optPBE-vdW gives In substituting for Ta in CuAl2-type Ta2Ni in I4/mcm (1 in 16) a density of states N(E) averaged over approximately E<sub>F</sub> ± 0.4 eV of 0.917 states/eV per atom.

DFT (PBEsol) gives Ba<sub>2</sub>VO<sub>4</sub> in I4/mmm, tetragonal an average volume per atom of 14.4 Å³ per atom.

r2SCAN meta-GGA gives the (100) surface of Tl2ZnF4 in I4/mmm (10.3 Å film) an E<sub>vac</sub> − E<sub>VBM</sub> of 6.32 eV.

r2SCAN meta-GGA gives a neutral Al-on-Hf antisite in Hf2Ti2Al3 in Cmmm (28-atom cell) a mean radial shift ⟨Δr⟩ of the defect's first neighbours (negative if inward) of 0.002 Å and a greatest distance moved by any host atom of 0.041 Å.